DFT results

r2SCAN+rVV10 shifted to the HSE06 gap predicts that La2HBr3 (C2/m, No. 12) has a calculated absorption onset energy minus bandgap of 0.25 eV, a photon energy at which the direct absorption coefficient reaches 10 μm⁻¹ of 0.92 eV, an α at 589 nm (direct transitions only) of 28 per μm and an ideal solar cell efficiency for a 0.5 μm thick absorber with direct absorption only of 8.8 %.
DFT (r2SCAN) gives BaAgAu4Sn2 (R-3m, No. 166) a Ba 5d projected DOS at the Fermi level (states/eV per Ba atom) of 0.24, an Ag 4d projected DOS at the Fermi level (states/eV per Ag atom) of 0.035, an Au 5d projected DOS at the Fermi level (states/eV per Au atom) of 0.060, a Sn 5s projected DOS at the Fermi level (states/eV per Sn atom) of 0.073 and a Sn 5p projected DOS at the Fermi level (states/eV per Sn atom) of 0.38.
DFT (r2SCAN) gives BaRu4B4 (P4_2/n, No. 86) a lightness in the CIE L*a*b* color space of 76, an a* of 2, a CIELAB b* of 0.00 and a C* (CIELAB color) of 2.
r2SCAN shifted to the HSE06 gap gives K3InSi2O7 (P6_3/mmc, No. 194) a n(0) of 1.61, an electronic contribution to the dielectric constant of 2.59, a real refractive index (589 nm) of 1.62, a zero-frequency electronic birefringence Δn(0) of 0.012, a birefringence value (Δn) at λ = 589 nm of 0.013 and an Abbe's number of 63.
DFT (r2SCAN) gives Ca2Ir3Ge5 (Ibam, No. 72) a D(EF) with spin-orbit interaction of 0.35 per eV per atom.
hybrid DFT (HSE06) gives Li3AmP2 (P-3m1, No. 164) a calculated minimum direct band gap of 1.16 eV.
r2SCAN+rVV10 gives Ba3Pt2Sb4 (C2/m, No. 12) a R(450 nm) of 44 %, a R(550 nm) of 40 %, a R(633 nm) of 44 % and a R(650 nm) of 44 %.
DFT (r2SCAN) gives ZrCu4Zn5 (P4/mmm, No. 123) a wavelength at the reflectance minimum of 430 nm and a reflectance R(λ_dip) of 43 %.
r2SCAN+rVV10 shifted to the HSE06 gap gives Tl3Re2OCl10 (I4/mmm, No. 139) a calculated absorption onset energy minus bandgap of 0.40 eV, a photon energy at which the direct absorption coefficient reaches 10 μm⁻¹ of 1.70 eV, an α at 589 nm (direct transitions only) of 0.55 per μm and an ideal solar cell efficiency for a 0.5 μm thick absorber with direct absorption only of 15.4 %.
r2SCAN+U gives Ba2MoO4 (Immm, No. 71) a number of electrons in occupied 5p states per Ba atom of 5.9, a centroid of the occupied Ba 5p PDOS (EF = 0) of -12.46 eV, a number of electrons in occupied 4d states per Mo atom of 3.8, a centroid of the occupied Mo 4d PDOS (EF = 0) of -4.01 eV, a number of electrons in occupied 2p states per O atom of 5.1 and a centroid of the occupied O 2p PDOS (EF = 0) of -3.63 eV.
r2SCAN+rVV10 shifted to the HSE06 gap predicts that B2 thallous chloride has a n(0) of 2.29, an electronic contribution to the dielectric constant of 5.24, a real refractive index (589 nm) of 2.42, a photon energy at which the direct absorption coefficient reaches 1 μm⁻¹ of 2.75 eV, a calculated absorption onset energy minus bandgap of 0.02 eV and a photon energy at which the direct absorption coefficient reaches 10 μm⁻¹ of 4.06 eV. As measured, it has a refractive index of 2.247 (cubic, at 589 nm) and an electronic permittivity of 5.1 (table mostly at 300 K).
hybrid DFT (HSE06) predicts that nickel tungsten oxide (P2_1/c, No. 14) has a calculated band gap of 1.82 eV. In the lab, NiWO4 (wolframite, P2/c) shows a band gap of 2.97 eV.
r2SCAN+rVV10 predicts that Cs2TmLuS4 (P-3m1, No. 164) has a density of states effective mass for electrons of 1.1 m0, a Nc at room temperature of 2.9e+19 per cm³, a spacing of the two lowest CBs of 0.39 eV, a hole eff. mass of 1.0 m0, a density of states effective mass of holes of 2.5 m0 and an effective density of states in the valence band at room temperature of 9.7e+19 per cm³.
DFT (r2SCAN) gives BaAgAl (P21/c) an unscreened free-electron (Drude) plasma energy of 2.29 eV, a minimum principal-axis bare plasma energy ħω_p,min of 2.04 eV, a lowest volume plasmon energy Ep of 8.82 eV, a plasmonic FOM (−Re ε/Im ε) at 633 nm of 0.29, a solar absorptivity of the opaque material of 42 % and a light transmittance τv of a 10 nm layer of 35 %.
DFT (r2SCAN) gives Mg3Rh3Sb (R-3m, No. 166) an interband contribution to ε2 at 3 eV of 7.1 and an interband contribution to ε2 at 5 eV of 7.2.
DFT (r2SCAN) predicts that TiVCP (P63mc) has a principal EFG component Vzz at the Ti site of 0.72 ×10²¹ V/m², an EFG asymmetry (Ti) of 0.00, a magnitude of the Ti quadrupole coupling constant of 4.28 MHz, a highest-frequency Ti NQR line of 0.916 MHz, a principal EFG component Vzz at the V site of -1.67 ×10²¹ V/m² and an EFG asymmetry (V) of 0.00.